Simulation summary

- wurtzite GaN (P63mc), Mn on Ga's site next to Sn on Ga's site, charge 0, spin 5/2, about C1 symmetry, nucleus: Ga with 4 N at 1.90 to 1.96 Å, 3.14 Å from the atom with the most spin: DD-PBE0 on HSE06 geometries nuclear quadrupole coupling constant (NQCC) of gallium-69 -11.7 MHz, integrated spin magnetization in the atom's Voronoi volume 0.011 electrons
- β-gallium(III) oxide, Li(Ga)-F(O) associate, charge +1, spin 1, on the Ga site with 4 O at a mean 1.84 Å and the O site with 3 Ga at a mean 1.91 Å, about Cs symmetry, nucleus: Ga with 4 O at 1.83 to 1.86 Å, 3.27 Å from the atom with the most spin: hybrid DFT (HSE06) (remark: the sign means little, as η is near 1) nuclear quadrupole coupling constant (NQCC) of gallium-69 -16.4 MHz, quadrupolar asymmetry parameter η_Q 0.95
- 4H-SiC (P63mc), C on Si's site next to Ga on Si's site, 4H polytype, charge 0, spin 1/2, on the hexagonal site of Si and the quasi-cubic site of Si, about Cs symmetry, nucleus: Ga with 4 C at 1.97 to 2.20 Å, part of the defect, 2.2 Å from the atom with the most spin: DD-PBE0 on HSE06 geometries nuclear quadrupole coupling constant (NQCC) of gallium-69 54.4 MHz, integrated spin magnetization in the atom's Voronoi volume 0.050 electrons
- corundum (aluminum oxide), Ga(Al)-Ga(Al) associate, charge +1, spin 1/2, about C1 symmetry, nucleus: Ga with 6 O at 1.87 to 2.15 Å, part of the defect, 2.15 Å from the atom with the most spin: DD-PBE0 on HSE06 geometries nuclear quadrupole coupling constant (NQCC) of gallium-69 18.8 MHz, integrated spin magnetization in the atom's Voronoi volume -0.004 electrons